Calculations on the (10-10) face of w-boron nitride in P6_3mc, No. 186 (slab thickness = 11.0 Å) with HSE06 yield a calculated band-gap energy of 5.25 eV. In experiments on bulk BN (hexagonal, P63/mmc), the band gap is 5.96 eV (indirect). Calculations on WMoTa4C2N4 in Cm, No. 8 with PBEsol yield an average volume per atom of 11.1 Å³ per atom.